| compound | symmetry | theory | result |
|---|---|---|---|
| AlNiRuNb | F4̄3m | PET-OMat-S (machine-learned potential) | elastic constant C11 194.4 GPa; elastic constant C12 195.3 GPa; elastic constant C44 78.38 GPa |
| Lu3ScH4O4Se4 | Cm | hybrid DFT (HSE06) | volume 15.7 Å³/atom |